Simulation summary

Formula & Case & Functional & Remark & Result \\
\hline
Ge-H bond oxidation by aqueous HO2⁻ (SiGe cluster model Ge(GeH3)2(SiH3)-H) & oxidation in a single elementary step, 1 molar etchant, 3 more waters included explicitly & PBE0-D3(BJ)/SMD//B3LYP-D4 & this method missed its lab check; B3LYP-D4 and ωB97M-V disagree, so the saddle may be misplaced; ωB97M-V's barriers for Ge and SiGe are far above those from measured etch rates & Δ‡G at 25 °C (greatest increase from the reactants or any preceding local minimum) 101.7 kJ mol⁻¹; log10 of the Eyring rate constant per bond (s⁻¹) at 25 °C and 1 M etchant -5.0 \\
aqueous cleavage of the Ge-O bond of Ge(GeH3)3-OH (a cluster model of germanium) by F⁻ & microsolvated by 3 extra waters, 1 mol/L etchant, associative route & ωB97M-V/SMD//B3LYP-D4 & this method missed its lab check & Δ‡G at 25 °C (greatest increase from the reactants or any preceding local minimum) 75.0 kJ mol⁻¹; log10 of the Eyring rate constant per bond (s⁻¹) at 25 °C and 1 M etchant -0.4; log k2 (Eyring, per bond, k2 in M⁻¹ s⁻¹, 25 °C, infinite dilution) -0.4 \\